Simulation summary

crystal; space group; theory; bare Drude plasma energy [eV]; lowest principal unscreened plasma frequency [eV]; lowest volume plasmon energy Ep [eV]; solar absorptance of an opaque sample [%]; luminous transmittance of a 10 nm thick film [%]; width of the photon-energy range with hyperbolic dispersion [eV]
YbOs2P2; I4/mmm; DFT-r2SCAN; 3.82; 3.36; 21.02; 51; 38; 0.00